Simulation summary

Formula  Space group  Theory  Result  lab value
H5K3Zn  I4/mcm  DFT-r2SCAN  second-order elastic constant C11 29.9 GPa; second-order elastic constant C12 9.4 GPa; second-order elastic constant C13 12.0 GPa; second-order elastic constant C33 38.5 GPa; second-order elastic constant C44 15.0 GPa; second-order elastic constant C66 13.7 GPa  -
C4Fe3O12Tl  C2  r²SCAN+U  formation enthalpy -1.51 eV atom⁻¹  -
U4PuO10  R-3m  r²SCAN+U  degree of transport spin polarisation 100 %  -
C12H16N6NiO2S2  P-1  DFT-HSE06  calculated direct gap E_g^dir 3.29 eV  -
nickel perrhenate  C2/m  r²SCAN+U+rVV10  compression modulus 22 GPa  -
In5PdPtSr  Imm2  DFT-r2SCAN  V/N 23.6 Å^3/atom  -
MnO7TeV2  P-1  r²SCAN+U  per-atom electron population of the occupied Te(5p) states 1.9; DOS-weighted average of E − E_VBM over occupied Te 5p states -5.58 eV; per-atom electron population of the occupied O(2p) states 5.0; DOS-weighted average of E − E_VBM over occupied O 2p states -4.22 eV  -
2H-niobium diselenide  -  r²SCAN+rVV10  avg. Im ε_inter for λ from 800 to 2500 nm 2.9  -
H2Na2O7P2  Fddd  DFT-r2SCAN  formation enthalpy -2.11 eV atom⁻¹  H2Na2O7P2 (monoclinic): formation enthalpy = -2764 kJ/mol (298 K)
AuSiP  R3m  DFT-r2SCAN  mean Bader atomic volume of gold 27.3 Å^3; mean Bader atomic volume of silicon 10.2 Å^3; mean Bader atomic volume of phosphorus 23.5 Å^3  -
CrCs2S3  Cmce  r²SCAN+rVV10  ΔE_hull 61 meV per atom; cohesive energy (E_coh) 3.59 eV atom⁻¹; ρ 3.52 g/cm3  -
yttrium thiophosphate  P2_1/c  DFT-HSE06  calculated direct gap E_g^dir 3.16 eV; calculated band-gap energy (incl. SOC) 3.16 eV  -
CrF10Mn4  R-3m  r²SCAN+U  V_zz at the Cr nucleus 12.1 ×10²¹ V/m²; chromium electric field gradient (EFG) asymmetry parameter 0.11; Cr quadrupolar coupling constant C_Q (absolute value) 43.8 MHz; highest-frequency Cr NQR line 22.0 MHz  -
C14H14N4O2  P-1  r²SCAN+rVV10  per-atom electron population of the occupied C(2p) states 2.7; DOS-weighted average of E − E_VBM over occupied C 2p states -4.81 eV; per-atom electron population of the occupied H(1s) states 0.7; DOS-weighted average of E − E_VBM over occupied H 1s states -5.23 eV; per-atom electron population of the occupied O(2p) states 4.6; DOS-weighted average of E − E_VBM over occupied O 2p states -3.08 eV  -
Ca2Pd9Sc  P4/mmm  DFT-r2SCAN  ε_1 at 633 nm 4.3; imaginary part of the dielectric function at 633 nm 22  -
Au4Zn3  I4/mmm  DFT-r2SCAN  ε_1 at 633 nm -20; imaginary part of the dielectric function at 633 nm 8.4  -